{"formula": "BaZrZn4", "sg": "P6/mmm", "xc": "r²SCAN", "absorptive part ε2 of the interband dielectric function averaged from 800 to 2500 nm": 22}
{"formula": "Cr1 Ru1 Zn1", "sg": "I4mm, tetragonal", "xc": "r²SCAN", "absorptive part ε2 of the interband dielectric function averaged from 800 to 2500 nm": 35}
{"formula": "Al3 Co1 Hf2", "sg": "P6_3/mmc, hexagonal", "xc": "r²SCAN", "absorptive part ε2 of the interband dielectric function averaged from 800 to 2500 nm": 38}
{"formula": "Cu1 Hf6 Sn2", "sg": "P-62m, hexagonal", "xc": "r²SCAN", "absorptive part ε2 of the interband dielectric function averaged from 800 to 2500 nm": 25}
{"formula": "Au1 Cu6 Ni1", "sg": "P4/mmm, tetragonal", "xc": "r²SCAN", "absorptive part ε2 of the interband dielectric function averaged from 800 to 2500 nm": 54}
{"formula": "Hf1 Pt8", "sg": "I4/mmm, tetragonal", "xc": "r²SCAN", "absorptive part ε2 of the interband dielectric function averaged from 800 to 2500 nm": 51}
{"formula": "Al5 Ni3 Y2", "sg": "Cmc2_1, orthorhombic", "xc": "r²SCAN", "absorptive part ε2 of the interband dielectric function averaged from 800 to 2500 nm": 40}
{"formula": "Li3 Tl1", "sg": "Fm-3m, cubic", "xc": "r²SCAN", "absorptive part ε2 of the interband dielectric function averaged from 800 to 2500 nm": 18}
{"formula": "Co3 Ni1 Ti2", "sg": "R-3m, rhombohedral", "xc": "r²SCAN", "absorptive part ε2 of the interband dielectric function averaged from 800 to 2500 nm": 56}
{"formula": "TaNb2Ir3", "sg": "P4/mmm", "xc": "r²SCAN", "absorptive part ε2 of the interband dielectric function averaged from 800 to 2500 nm": 16}
{"formula": "Rh2Ir", "sg": "P-3m1", "xc": "r²SCAN", "absorptive part ε2 of the interband dielectric function averaged from 800 to 2500 nm": 64}
{"formula": "Al2 In2 Sr1", "sg": "I4/mmm, tetragonal", "xc": "r²SCAN", "absorptive part ε2 of the interband dielectric function averaged from 800 to 2500 nm": 17}
{"formula": "Au2 Pd3 Zn2", "sg": "C2/m, monoclinic", "xc": "r²SCAN", "absorptive part ε2 of the interband dielectric function averaged from 800 to 2500 nm": 21}
{"formula": "Hf2CuP", "sg": "P21/m", "xc": "r²SCAN", "absorptive part ε2 of the interband dielectric function averaged from 800 to 2500 nm": 22}
{"formula": "Au1 Hf2 Rh5", "sg": "Pbam, orthorhombic", "xc": "r²SCAN", "absorptive part ε2 of the interband dielectric function averaged from 800 to 2500 nm": 38}
{"formula": "CrNi6Ir", "sg": "I4/mmm", "xc": "r²SCAN", "absorptive part ε2 of the interband dielectric function averaged from 800 to 2500 nm": 64}
{"formula": "Au1 Pd4 Sb1", "sg": "C2/m, monoclinic", "xc": "r²SCAN", "absorptive part ε2 of the interband dielectric function averaged from 800 to 2500 nm": 37}
{"formula": "Ca7 Li5 Sn11", "sg": "Cmcm, orthorhombic", "xc": "r²SCAN", "absorptive part ε2 of the interband dielectric function averaged from 800 to 2500 nm": 12}
{"formula": "PdPt4Au4", "sg": "I4/mmm", "xc": "r²SCAN", "absorptive part ε2 of the interband dielectric function averaged from 800 to 2500 nm": 43}
{"formula": "Co3 Ni3 Ta2", "sg": "Pmmm, orthorhombic", "xc": "r²SCAN", "absorptive part ε2 of the interband dielectric function averaged from 800 to 2500 nm": 32}
{"formula": "Ca1 Pd1 Si2", "sg": "Immm, orthorhombic", "xc": "r²SCAN", "absorptive part ε2 of the interband dielectric function averaged from 800 to 2500 nm": 31}
{"formula": "As2 C2 Ti3 V1", "sg": "P3m1, trigonal", "xc": "r²SCAN", "absorptive part ε2 of the interband dielectric function averaged from 800 to 2500 nm": 37}
{"formula": "Fe2 Ho1 Si2", "sg": "I4/mmm, tetragonal", "xc": "r²SCAN", "absorptive part ε2 of the interband dielectric function averaged from 800 to 2500 nm": 27}
{"formula": "Ag1 Al1 Cu1 Zr1", "sg": "F-43m, cubic", "xc": "r²SCAN", "absorptive part ε2 of the interband dielectric function averaged from 800 to 2500 nm": 11}
{"formula": "NiCu3Al6", "sg": "P3m1", "xc": "r²SCAN", "absorptive part ε2 of the interband dielectric function averaged from 800 to 2500 nm": 15}
{"formula": "VCrSi4", "sg": "C2/m", "xc": "r²SCAN", "absorptive part ε2 of the interband dielectric function averaged from 800 to 2500 nm": 14}
{"formula": "Ni1 P1", "sg": "Pbca, orthorhombic", "xc": "r²SCAN", "absorptive part ε2 of the interband dielectric function averaged from 800 to 2500 nm": 44}
{"formula": "Al3 Si4 Sr2", "sg": "Cmce, orthorhombic", "xc": "r²SCAN", "absorptive part ε2 of the interband dielectric function averaged from 800 to 2500 nm": 33}
{"formula": "Ga2 In2 Sr1", "sg": "I4/mmm, tetragonal", "xc": "r²SCAN", "absorptive part ε2 of the interband dielectric function averaged from 800 to 2500 nm": 26}
{"formula": "Ga1 In2 Ir2 Ni1 Ti3", "sg": "Amm2, orthorhombic", "xc": "r²SCAN", "absorptive part ε2 of the interband dielectric function averaged from 800 to 2500 nm": 30}
{"formula": "Pd4 Sn2 Ti3", "sg": "P-3m1, trigonal", "xc": "r²SCAN", "absorptive part ε2 of the interband dielectric function averaged from 800 to 2500 nm": 32}
{"formula": "Ca1 Ir6 Si4", "sg": "P-6m2, hexagonal", "xc": "r²SCAN", "absorptive part ε2 of the interband dielectric function averaged from 800 to 2500 nm": 27}